{"compound": "polar orthorhombic ZrO2 (space group 29) with cation-site Y at 12.5% and compensating O vacancies on 3.12% of the O sublattice", "system": "(001) film at +2% biaxial strain, one quasi-random Zr28Y4O62 cell", "method": "DFT-r2SCAN", "remark": "not checked against measurements; a more distorted form of the stress-free polar phase is lower", "mean strain-clamped static permittivity, electronic plus ionic": 28.1, "film k value (static, out-of-plane, fixed strain)": 31.6, "mean electronic dielectric constant": 4.81, "static dielectric tensor component ε11 at fixed strain, with 1 along the long axis a": 22.8, "strain-clamped static dielectric constant εbb": 30.0, "clamped static relative permittivity along the polar axis c": 31.6}
{"compound": "aqueous cleavage of the Si-Si bond of Si(BH3⁻)(SiH3)(OH)-SiH3 (a cluster model of silicon with boron) by OH⁻", "system": "3 further explicit waters, etchant at 1 mol/L, an alternative to the lowest path found, direct path with no adduct", "method": "PBE0-D3(BJ)/SMD//B3LYP-D4", "remark": "this method missed its lab check; continuum solvation is poor at so high a charge", "Gibbs free energy barrier at 25 °C (largest rise from the reactants or any preceding minimum) [kJ mol⁻¹]": 83.0}
{"compound": "SiH2(C2H4) → SiH(C2H4) + H (gas phase)", "method": "CCSD(T)//ωB97X-D3(BJ)", "remark": "not checked against measurements", "BDE(0 K) [eV]": 3.90}
{"compound": "rhombohedral LaAlO3", "space_group": "R-3c", "system": "vacancy of Al next to interstitial H, in its lowest form at each charge", "method": "DFT-r2SCAN", "remark": "rough, as the host's stress is far from linear; not checked against measurements", "min eig(Pij), elastic dipole tensor, q = -2, EF − E_VBM = 0 (positive for expansion) [eV]": 5.3, "intermediate principal double-force moment of the defect (elastic dipole, positive = expansive), charge -2, Fermi level at the top of the valence band [eV]": 10.3, "P_max(q = -2, EF = E_VBM), largest eigenvalue of the elastic dipole tensor (positive = expansion) [eV]": 10.5}
{"compound": "amorphous Si2N2O with 1.7 NH2, 3.4 OH and 3.4 NH per nm²", "system": "reaction N-H* + HfCp(NMe2)3 → N-Hf(C5H5)(NMe2)2* + HNMe2 (HfCp(NMe2)3 = (cyclopentadienyl)tris(dimethylamido)hafnium), 1.18 nm² cell", "method": "r²SCAN+rVV10", "remark": "this method missed its lab check on barriers; a lower path may exist; its edge-sharing tetrahedra may be unusually reactive; one patch of a glass that a learned potential made; the slab has a lower form", "surface reaction barrier starting from the adsorbed state [eV]": 0.61, "transition-state energy referenced to the reactants at infinite separation [eV]": -0.40}
{"compound": "polar orthorhombic Hf0.5Zr0.5O2 (space group 29) with cation-site Y at 12.5% and compensating O vacancies on 3.12% of the O sublattice", "system": "stress-free, one quasi-random Hf14Zr14Y4O62 cell, single domain, axis 1 the long one and 3 along the polarization as counted from fluorite", "method": "DFT-HSE06", "remark": "not checked against measurements; functionals disagree widely", "d33 [pm/V]": -0.3, "effective d33,f of a film clamped by its substrate, along c [pm/V]": -0.87}
{"compound": "α-Al2O3(0001), hydroxylated, 15.3 bridging OH groups/nm²", "system": "reaction O-H* + AlH3(NEtMe2) → O-AlH2(NEtMe2)* + H2 (first ligand exchange), 1.37 nm² cell", "method": "transition-state theory on rev-vdW-DF2//r²SCAN+rVV10", "remark": "r2SCAN+rVV10 missed its lab check on barriers", "log k (base 10, s⁻¹) referenced to the adsorbed state, T = 100 °C": 5.3, "log k (base 10, s⁻¹) referenced to the adsorbed state, T = 200 °C": 6.9, "log k (base 10, s⁻¹) referenced to the adsorbed state, T = 300 °C": 7.9, "log k (base 10, s⁻¹) referenced to the adsorbed state, T = 400 °C": 8.6}
{"compound": "SiOCH, modeled as methylated amorphous SiO2 with 2.8 Si-CH3 and 1.4 OH per nm²", "system": "reaction O-H* + Si3H8 → O-SiH2(SiH3)* + SiH4, 1.45 nm² cell, gas at 10 Pa", "method": "transition-state theory on r²SCAN+rVV10", "remark": "this method missed its lab check on sticking probabilities; one patch of a glass that a learned potential made; the slab may have a lower form; with estimated vibrations", "lg(r_net / s⁻¹) per site, competing pathways excluded, T = 150 °C": -15.7, "lg(r_net / s⁻¹) per site, competing pathways excluded, T = 250 °C": -12.8, "lg(r_net / s⁻¹) per site, competing pathways excluded, T = 350 °C": -10.8, "lg(r_net / s⁻¹) per site, competing pathways excluded, T = 450 °C": -9.4}
{"compound": "model structure 4 for the SiO2-on-Si(001) system", "system": "O atom (bonded to 2 Si at 1.57 to 1.81 Å with an angle of 153°; 0.0 Å from the defect's centre; 3.1 Å into the amorphous SiO2 from the interface) at an O dangling bond (backed by one Si) (charge -1; 3.1 Å into the amorphous SiO2 from the interface) in a stack", "method": "PBEsol ΔSCF on HSE06 geometries", "remark": "atoms' shifts narrowly missed their lab check; one small model of the interface", "ΔBE(O 1s) vs. the interior mean of defect-free amorphous SiO2 [eV]": -2.38, "initial-state component of the O 1s binding-energy shift, referenced to the average peak position inside the pristine a-SiO2 [eV]": -1.90, "core-hole screening part of the oxygen 1s XPS peak shift from the mean position inside the defect-free amorphous SiO2 layer [eV]": -0.48}
{"compound": "gaseous Cu(allyl)2⁻", "system": "singlet, rearranged, anion of: bis(allyl)copper", "method": "ωB97X-D3(BJ)", "Cu-C distance (min.) [angstrom]": 1.989}
{"compound": "β-silicon nitride", "system": "hydrogen interstitial defect, net spin 0 μB at charge +1 and 1 μB at charge 0, in a metastable form at charge 0", "method": "DD-r²SCAN", "remark": "one charge is never the lowest (negative U); such barriers missed their lab check, and real ones can be far lower", "Eb,p (classical, CC diagram, q = 0 before capture) [eV]": 2.01}
{"compound": "Si dangling bond with two N and one O back bonds near the Si(001)/Si2N2O interface", "system": "3.5 Å into the amorphous Si2N2O from interface 1, total charge 0, reaction: Si• + H2O → Si-OH + H", "method": "DFT-HSE06", "remark": "one path at one site in one model; the released atom ends up bonded, not free; not checked against measurements", "forward reaction barrier [eV]": 1.18, "reverse barrier [eV]": 1.25, "reaction energy [eV]": -0.07}
{"compound": "InGaZnO4 (space group R3m) with 4% Al substitution on the In sublattice (4.9×10²⁰ cm⁻³)", "system": "crystal with Ga and Zn in separate layers, periodic array of neutral dopants, at the undoped r2SCAN lattice, no spin-orbit coupling", "method": "TASK on r²SCAN geometries", "remark": "not checked against measurements", "free-carrier-to-dopant ratio n_free/N_dop (carriers in host bands)": 0.00}
{"compound": "first intermediate in the aqueous cleavage of the Si-C bond of SiF3-CH3 (a cluster model of a low-k organosilicate) by acid hydrolysis with H3O⁺", "system": "3 further explicit waters, etchant at 1 mol/L, associative path; at this point: adduct", "method": "ωB97M-V/SMD//B3LYP-D4", "Si-C WBO (bond to leaving group)": 0.79, "IAO partial charge of the central Si [e]": 1.93, "charge of the departing C atom in the intrinsic atomic orbital basis [e]": -0.94, "new-bond Si–O Wiberg index": 0.64}
{"compound": "hydrogen–boron neutral-atom pair in isolation", "system": "lowest electronic state found, relative to the separate atoms", "method": "scalar-relativistic CCSD(T)", "remark": "not checked against measurements", "interaction energy at a separation of 0.6 Å [eV]": 11.05, "interaction energy at a separation of 0.7 Å [eV]": 4.391, "interaction energy at a separation of 0.8 Å [eV]": 0.536, "interaction energy at a separation of 0.9 Å [eV]": -1.658, "interaction energy at a separation of 1 Å [eV]": -2.849}
{"compound": "rhodium metal", "space_group": "Fm-3m", "system": "suspended (111)-oriented film, 0.66 nm in thickness,, 3 atomic layers, 300 K, current along [1-21]", "method": "PBEsol + non-self-consistent spin-orbit coupling on rescaled r²SCAN geometries", "remark": "not checked against measurements", "ballistic conductance per unit width for a Fermi level shift of -0.2 eV [G₀/nm]": 18.5, "ballistic conductance per unit width for a Fermi level shift of -0.1 eV [G₀/nm]": 18.3, "ballistic conductance per unit width for a Fermi level shift of +0.1 eV [G₀/nm]": 16.5, "ballistic conductance per unit width for a Fermi level shift of +0.2 eV [G₀/nm]": 16.4}
{"compound": "AlClF2* on Al-terminated Al3Ti(110)", "method": "RPBE//rev-vdW-DF2", "remark": "the same calculation in rev-vdW-DF2 missed its lab check", "adsorption energy (negative values indicate binding) [eV]": -1.52, "reaction energy to form it from solid aluminum and gaseous HCl, HF and H2 [eV]": -4.83}
{"compound": "iridium", "space_group": "Fm-3m", "system": "W substituting for Ir at the (111) coherent twin boundary", "method": "DFT-r2SCAN", "QTAIM charge of W in the site adjacent to the fault plane [e]": 1.35, "nearest-neighbour distance of W at the site closest to the fault plane [angstrom]": 2.695, "Bader charge of W far from the fault [e]": 1.36, "shortest interatomic distance to W at a site far from the fault [angstrom]": 2.699, "relaxation volume Ω_rel in the bulk-like region distant from the fault [Å3]": 1.3}
{"compound": "dissociative electron ionisation of isolated Te(SH) (products: Te⁺, SH, 2 e⁻)", "method": "CCSD(T)//ωB97X-D3(BJ)", "remark": "not checked against measurements", "thermochemical onset at 0 K [eV]": 11.04}
{"compound": "hydroxyl-covered monoclinic ZrO2(-111) with a bridging OH density of 4.5 × 10¹⁴ cm⁻²", "system": "Cl atom (bonded to Zr of the surface; accepting an H bond from O) of reacted SiHCl3 (split into Cl2HSi (on O and Zr) and Cl (on Zr)), coverage 0.75 per nm²", "method": "HSE06 ΔSCF on r²SCAN+rVV10 geometries", "remark": "not checked against measurements; other products may be lower", "chemical shift ΔEb of the chlorine 2p3/2 binding energy relative to chlorine bonded to silicon in SiHCl3 vapour [eV]": -3.50}
{"compound": "2H-molybdenum disulphide", "space_group": "P6_3/mmc", "system": "substitutional barium impurity at the molybdenum site", "method": "r²SCAN+rVV10 with HSE06 band edges", "remark": "not converged with the cell's size", "zero-phonon energy for electron capture at a centre of charge 0 [eV]": 1.12, "E_rel (e⁻ capture at q = 0) [eV]": 0.09, "average phonon energy for electron capture in charge state 0 [meV]": 22, "lower limit on the Huang–Rhys factor for electron capture by a center of charge 0": 4.1, "classical barrier height Eb for radiationless electron capture at defect charge 0 [eV]": 2.99, "luminescence band width at 300 K for capture of an electron by the defect with charge 0 [eV]": 0.16}
{"compound": "one Re atom on free-standing monolayer 1H-WSe2 with one W vacancy", "method": "r²SCAN+rVV10", "remark": "not checked against measurements; the atom falls into the opening, which then holds it; leaving the opening costs more", "penetration barrier from above, relative to the landing site [eV]": 0.00, "through-layer migration barrier for an atom landing on the lower face, relative to its landing site [eV]": 0.00}
{"compound": "Cl-terminated Si(001)-(2×1)", "system": "reaction H2(g) + Cl* → H* + HCl(g) (exchange with a surface group; the two bonds swap partners) at a surface Si atom, 2.36 nm² cell", "method": "rev-vdW-DF2//r²SCAN+rVV10", "remark": "not checked against measurements", "energy of adsorption before reaction, with negative values for bound states [eV]": -0.04, "reaction energy with both reactants and products at infinite separation [eV]": 0.77, "ΔE_rxn from the separated reactants to the adsorbed products, prior to desorption [eV]": 0.64, "desorption energy E_des (gaseous product) [eV]": 0.13}
{"compound": "Y3Cu4Si4", "space_group": "Immm", "system": "r2SCAN structure, axes a < b < c", "method": "LAK + Boltzmann transport with a constant mean free path", "remark": "the same calculation in r2SCAN missed its lab check; so anisotropic that a polycrystal's value can lie far from the mean", "apparent carrier conc. n_Hall at 295 K (from magnitude of avg. RH) [×10²² cm⁻³]": 0.789, "Hall mobility at 295 K normalized to a 1 nm mean free path [cm2/V·s]": 2.61}